Compound  Symmetry  Case  Method  Result
tetragonal BaMnNiP2  I-4m2  -  vdW-DF2  near-Fermi-level density of states (DOS, window half-width ≈ 0.2 eV) 0.659 states/eV per atom
orthorhombic Ni2Ru3  Immm  -  rev-vdW-DF2  near-Fermi-level density of states (DOS, window half-width ≈ 0.2 eV) 1.368 states/eV per atom
EuSrTi2O6  I-42m  -0.75% biaxial strain in the (001) plane  DFT (PBEsol)  near-Fermi-level density of states (DOS, window half-width ≈ 0.2 eV) 1.051 states/eV per atom; spin polarization around the Fermi energy 86.72 %; maximum atom-resolved spin moment 6.425 Bohr magnetons; strain energy per atom 1.504 meV/atom; half-trace of the in-plane stress tensor (compression negative) -2.511 GPa
beta-uranium disilicide  -  -  DFT-LDA  near-Fermi-level density of states (DOS, window half-width ≈ 0.2 eV) 1.933 states/eV per atom; average band velocity magnitude at E_F 1.693 10⁵ m/s; spin polarization around the Fermi energy 38.78 %; maximum atom-resolved spin moment 0.971 Bohr magnetons
tetragonal TiRuAl5  P4/mmm  (001)-plane biaxial strain: -2%  r2SCAN meta-GGA  near-Fermi-level density of states (DOS, window half-width ≈ 0.2 eV) 0.353 states/eV per atom; strain energy per atom 9.251 meV/atom; half-trace of the in-plane stress tensor (compression negative) -4.694 GPa
tetragonal Fe5RhPt2  I4/mmm  (001)-plane biaxial strain: -1%  r2SCAN meta-GGA  near-Fermi-level density of states (DOS, window half-width ≈ 0.2 eV) 0.806 states/eV per atom; spin polarization around the Fermi energy -57.25 %; maximum atom-resolved spin moment 3.035 Bohr magnetons
cubic BaCuZn3  Pm-3m  -  r2SCAN meta-GGA  near-Fermi-level density of states (DOS, window half-width ≈ 0.2 eV) 0.572 states/eV per atom; modulus of rigidity (Hill average) 27.33 GPa; VRH Young's modulus 69.65 GPa; C11 127.3 GPa; C12 13.47 GPa; C44 15.91 GPa
trigonal CdGeTe  P3m1  -  DFT-LDA  near-Fermi-level density of states (DOS, window half-width ≈ 0.2 eV) 0.363 states/eV per atom; average band velocity magnitude at E_F 7.691 10⁵ m/s
tetragonal Ag2CuAu2  I4mm  at the lattice parameters of Ag2CuIn2  vdW-DF3-opt1  near-Fermi-level density of states (DOS, window half-width ≈ 0.2 eV) 0.326 states/eV per atom
ZrCoAs  P4/nmm  -  HISS  near-Fermi-level density of states (DOS, window half-width ≈ 0.2 eV) 0.255 states/eV per atom
tetragonal Ta2Cr  I4/mmm  -  DFT (PBEsol)  near-Fermi-level density of states (DOS, window half-width ≈ 0.2 eV) 1.139 states/eV per atom; average band velocity magnitude at E_F 3.920 10⁵ m/s; modulus of rigidity (Hill average) 46.40 GPa; VRH Young's modulus 130.2 GPa; C11 347.0 GPa; C12 155.9 GPa
orthorhombic HfWTi2Si4  Pmm2  at 12 GPa  DFT (PBEsol)  near-Fermi-level density of states (DOS, window half-width ≈ 0.2 eV) 0.432 states/eV per atom
tetragonal Ti4MoRu3  P4/mmm  -  r2SCAN-L  near-Fermi-level density of states (DOS, window half-width ≈ 0.2 eV) 0.622 states/eV per atom
Pt2Cu2Zn  R-3m  -  mBEEF  near-Fermi-level density of states (DOS, window half-width ≈ 0.2 eV) 0.431 states/eV per atom
tetragonal SnGe7C2  I-4m2  -  MGGAC  near-Fermi-level density of states (DOS, window half-width ≈ 0.2 eV) 0.177 states/eV per atom
tetragonal CoPtNi2Si4  I4mm  ε_biax = +2.4% in the (001) plane, all other strains zero  mTASK  near-Fermi-level density of states (DOS, window half-width ≈ 0.2 eV) 0.257 states/eV per atom